Task: estimate the rev-vdW-DF2 result for SiH3SiHSiH3(ads) on NbSi2(10-12) (Si-term., 7.8 CH3/nm² preadsorbed) (cell cross-section 1.53 nm^2) (remark: the surface itself rearranges; the layer rearranges into a higher form than its reference, and a lower one may exist; an adsorbed state may be short-lived; may include a further rebuilding of the surface).
Answer: closest Si(ads)–Nb(surf) contact 2.69 Å, closest H(ads)–Nb(surf) contact 2.17 Å, maximum Si–H bond distance in the adsorbate 1.57 Å and d_max(Si-Si) within the adsorbate 2.39 Å